LiZr5Sn3 (space group P63/mcm)
functional: r2SCAN
heat of formation: -0.5 eV/atom

Na2CrAs (space group Cmcm)
functional: r2SCAN
heat of formation: -0.3 eV/atom

Ba2ZnUO6 (space group Fm-3m)
functional: r2SCAN
heat of formation: -3.0 eV/atom

P6S19 (space group P1)
functional: r2SCAN+D4
heat of formation: 0.0 eV/atom

Rb4C12(CO3) (space group Pm)
functional: r2SCAN+rVV10
heat of formation: -0.6 eV/atom

aluminum molybdate (space group R-3c)
functional: r2SCAN+U
heat of formation: -2.4 eV/atom

vacancy-ordered double perovskite rubidium hexabromostannate (space group Fm-3m)
functional: r2SCAN+rVV10
heat of formation: -1.4 eV/atom

LaThSb (space group P4/nmm)
functional: r2SCAN+rVV10
heat of formation: -0.9 eV/atom

NaLi3Ba (space group Cm)
functional: r2SCAN
heat of formation: 0.0 eV/atom

CsK4F5 (space group I4/mmm)
functional: r2SCAN
heat of formation: -2.9 eV/atom

KHg4F5 (space group I4/mmm)
functional: r2SCAN
heat of formation: -1.5 eV/atom

FePdSn2O6 (space group Cmmm)
functional: r2SCAN+U
heat of formation: -1.5 eV/atom

yttrium niobate (space group Cmcm)
functional: r2SCAN+U
heat of formation: -3.4 eV/atom

RbLiCl2 (space group Cmcm)
functional: r2SCAN0
heat of formation: -2.2 eV/atom

CeNb2O6 (space group Pmma)
functional: r2SCAN+U
heat of formation: -3.3 eV/atom

Ca4LaSb4 (space group P6322)
functional: r2SCAN+rVV10
heat of formation: -1.1 eV/atom

Li8LaSi4 (space group I4/mmm)
functional: PBE
heat of formation: -0.2 eV/atom

CaMg2InN3 (space group P3m1)
functional: r2SCAN
heat of formation: -0.7 eV/atom

Cr3O4(OH)2 (space group Cm)
functional: r2SCAN
heat of formation: -1.9 eV/atom

Ni3Mn4ThO12 (space group Im-3)
functional: r2SCAN
heat of formation: -2.0 eV/atom

Th3Pt3Sb4 (space group P3m1)
functional: r2SCAN+rVV10
heat of formation: -0.8 eV/atom

lanthanum sulfide iodide (space group P6_3mc)
functional: r2SCAN+D4
heat of formation: -2.1 eV/atom

cadmium silicon phosphide (space group Pmc2_1)
functional: r2SCAN
heat of formation: -0.2 eV/atom
experiment: CdSiP2 (I-42d): formation enthalpy = -108.8 kJ/mol, or -0.2819 eV/atom

MnZr2Cl6 (space group C2/m)
functional: r2SCAN+U
heat of formation: -1.8 eV/atom